Simulation summary

Compound & Symmetry & System & Functional & Electronic band gap used (HSE06 hybrid functional, spin-orbit effects included) [eV] \\
\hline
LiIrS$_2$ & P$\bar{3}$m1 & temperature: 300, bands: hse06, carriers: holes, doping: 19 & r²SCAN's bands fitted to HSE06's (with spin-orbit coupling) & 2.20 \\
BeICl & P4$_2$/nmc & temperature: 300, bands: hse06, carriers: holes, doping: 19 & r²SCAN's bands fitted to HSE06's (with spin-orbit coupling) & 4.19 \\
InGeSbO6 & P42nm & temperature: 300, bands: hse06, carriers: holes, doping: 19 & r²SCAN's bands fitted to HSE06's (with spin-orbit coupling) & 2.75 \\
indium monophosphide (InP) & - & temperature: 300, bands: hse06, carriers: electrons, doping: 19 & r²SCAN's bands fitted to HSE06's (with spin-orbit coupling) & 1.35 \\
copper tantalum telluride (Cu$_3$TaTe$_4$) & P$\bar{4}$3m & temperature: 300, bands: hse06, carriers: electrons, doping: 19 & r²SCAN's bands fitted to HSE06's (with spin-orbit coupling) & 1.65 \\
BaAgTeBr & P4/nmm & temperature: 300, bands: hse06, carriers: electrons, doping: 19 & r²SCAN's bands fitted to HSE06's (with spin-orbit coupling) & 1.44 \\
Cs$_2$LiBiBr$_6$ & P$\bar{3}$m1 & temperature: 300, bands: hse06, carriers: holes, doping: 19 & r²SCAN's bands fitted to HSE06's (with spin-orbit coupling) & 3.04 \\
NaScTe$_2$ & R$\bar{3}$m & temperature: 600, bands: hse06, carriers: electrons, doping: 19 & r²SCAN's bands fitted to HSE06's (with spin-orbit coupling) & 1.08 \\
LiRhSeS & P3m1 & temperature: 300, bands: hse06, carriers: holes, doping: 19 & r²SCAN's bands fitted to HSE06's (with spin-orbit coupling) & 1.63 \\
Cu$_2$Mg$_2$Se$_3$ & R$\bar{3}$m & temperature: 300, bands: hse06, carriers: holes, doping: 19 & r²SCAN's bands fitted to HSE06's (with spin-orbit coupling) & 2.03 \\
rhombohedral BaTiO3 & R3m & temperature: 300, bands: hse06, carriers: holes, doping: 19 & r²SCAN's bands fitted to HSE06's (with spin-orbit coupling) & 4.09 \\
gallium monoarsenide (GaAs) & - & temperature: 300, bands: hse06, carriers: electrons, doping: 19 & r²SCAN's bands fitted to HSE06's (with spin-orbit coupling) & 1.20 \\
RbAuS & Cmcm & temperature: 300, bands: hse06, carriers: holes, doping: 19 & r²SCAN's bands fitted to HSE06's (with spin-orbit coupling) & 2.84 \\
Li$_2$Zn$_2$Se$_3$ & R$\bar{3}$m & temperature: 300, bands: hse06, carriers: holes, doping: 19 & r²SCAN's bands fitted to HSE06's (with spin-orbit coupling) & 2.37 \\
YHSe & P$\bar{6}$m2 & - & r²SCAN's bands fitted to HSE06's (with spin-orbit coupling) & 2.27 \\
YMgCBr & P$\bar{3}$m1 & temperature: 300, bands: hse06, carriers: electrons, doping: 19 & r²SCAN's bands fitted to HSE06's (with spin-orbit coupling) & 2.60 \\